DFT results

| compound | system | theory | remark | conduction band minimum below the vacuum level [eV] |
|---|---|---|---|---|
| Sn2SSe3 | freestanding sheet | HSE06@PBE | doubtful | 5.16 |
| ScSbSe3 | freestanding sheet, biaxially strained in plane by +1.6% | LAK | doubtful | 5.23 |